DFT results

Within HSE06 ΔSCF on r2SCAN+rVV10 geometries, a surface Si atom (bonded to Si and 2 Ge, and to O of the adsorbate; level with the adsorbate-free surface's top heavy atom) beside reacted tBuCOOH (turned into C5H11O2 (with H from the slab, on Si)) on Si0.5Ge0.5(100)-(2×1):H with one H per dimer atom (adsorbed at a surface density of 0.82 × 10¹⁴ per cm²) (remark: one random arrangement of the alloy; other products may be lower) is found to have a core-level Si 2p3/2 binding energy (from the vacuum level of the adsorbate-free surface, calibrated to one measured line) of 104.86 eV and a core-level Si 2p3/2 binding-energy shift (relative to the substrate's own line) of 0.86 eV. A Si atom (in SiH; bonded to H, and to 4 W of the surface) of reacted SiH2I2 (split into SiH2 (on W) and 2 × I (on W)) on clean (110) surface of tungsten (adsorbed at a surface density of 0.88 × 10¹⁴ per cm²) was studied in r2SCAN ΔSCF on r2SCAN+rVV10 geometries (remark: its lab check passed, but had no case like this; other products may be lower), where its core-level Si 2p3/2 binding energy (from the Fermi level, calibrated to one measured line) equals 99.41 eV. A surface Si atom (bonded to 4 O; 4.3 Å below the surface's top heavy atom; one of 4 alike) of α-cristobalite SiO2(101) slab terminated by 2.4 Me3SiO and 2.4 OH groups per nm² of surface was studied in HSE06 ΔSCF on r2SCAN+rVV10 geometries (remark: its lab check passed, but had no case like this; one of several forms of this termination), where its core-level Si 2p3/2 binding energy (from the vacuum level, calibrated to one measured line) equals 107.74 eV and its core-level Si 2p3/2 binding-energy shift (relative to the substrate's own line) equals -0.12 eV. A surface Si atom (bonded to H, Si and 4 Ti; level with the adsorbate-free surface's top heavy atom) beside reacted trisilylamine (split into H8NSi3 (on Si and Ti) and H (on Si and Ti)) on clean (001)-oriented C54 TiSi2 surface (adsorbed at a surface density of 0.64 × 10¹⁴ per cm²) was studied in RPBE ΔSCF on r2SCAN+rVV10 geometries (remark: its lab check passed, but had no case like this; the thin slab distorts; the surface is metastable, as it has a lower form; other products may be lower), where its core-level Si 2p3/2 binding energy (from the Fermi level, calibrated to one measured line) equals 99.55 eV and its core-level Si 2p3/2 binding-energy shift (relative to the substrate's own line) equals 0.47 eV. Within HSE06 ΔSCF on r2SCAN+rVV10 geometries, a surface Si atom (bonded to H and 2 Si, and to Br of the adsorbate; level with the adsorbate-free surface's top heavy atom; one of 2 alike) beside reacted Br2 (split into 2 × Br (on Si)) on Si(100)-(2×1), with one H on each dimer atom (coverage 0.85 per nm²) (remark: its lab check passed, but had no case like this; other products may be lower) is found to have a core-level Si 2p3/2 binding energy (from the vacuum level of the adsorbate-free surface, calibrated to one measured line) of 104.88 eV and a core-level Si 2p3/2 binding-energy shift (relative to the substrate's own line) of 0.96 eV. A Si atom (bonded to 2 H and 2 Cl, and to O of the surface) of intact adsorbed SiH2Cl2 on Al2O3 (amorphous, 7.2 surface OH per nm²) (adsorbed at a surface density of 0.90 × 10¹⁴ per cm²) was studied in PBEsol ΔSCF on r2SCAN+rVV10 geometries (remark: its lab check passed, but had no case like this; one small patch, and a learned potential made the glass; the surface is metastable, as it has a lower form; a bond of the surface opens), where its core-level Si 2p3/2 binding energy (from the vacuum level of the adsorbate-free surface, calibrated to one measured line) equals 107.18 eV. Within PBEsol ΔSCF on r2SCAN+rVV10 geometries, a surface Si atom (bonded to F and 3 N; 2.2 Å below the surface's top heavy atom) of amorphous Si3N4 with 4.3 F and 4.3 NH per nm² (remark: its lab check passed, but had no case like this; one small patch, and a learned potential made the glass; the surface is metastable, as it has a lower form) is found to have a core-level Si 2p3/2 binding energy (from the vacuum level, calibrated to one measured line) of 107.24 eV and a core-level Si 2p3/2 binding-energy shift (relative to the substrate's own line) of 0.38 eV. A Si atom (in C6H16NSi; bonded to 2 H and N, and to 3 Mo of the surface) of reacted SiH3(NiPr2) (split into C6H16NSi (on Mo) and H (on Mo)) on clean (110) surface of molybdenum (adsorbed at a surface density of 0.89 × 10¹⁴ per cm²) was studied in PBEsol ΔSCF on r2SCAN+rVV10 geometries (remark: its lab check passed, but had no case like this; other products may be lower), where its core-level Si 2p3/2 binding energy (from the Fermi level, calibrated to one measured line) equals 100.01 eV.